First-principles data

interstitial C at the (211) twin boundary in C11b WSi2, one solute atom per 0.85 nm²; PBEsol (remark: not checked against measurements); segregation energy at the most stable site, relative to an interstitial site in bulk WSi₂ (negative = favourable) -2.52 eV